DFT results

PBEsol on r²SCAN+rVV10 geometries run on perovskite BaTiO3/BaZrO3 (110) superlattice, 3 and 1 cation planes in turn, stress-free, space group Pmm2, pseudocubic axes a ≤ b (remark: not checked against measurements) finished: mean Ba Born charge Z* parallel to a = 2.74 e, mean Born effective charge Z*bb of Ba = 2.74 e, mean Z*cc(Ba) = 2.86 e, mean Ti Born charge Z* parallel to a = 6.59 e, mean Born effective charge Z*bb of Ti = 6.59 e, mean Z*cc(Ti) = 5.09 e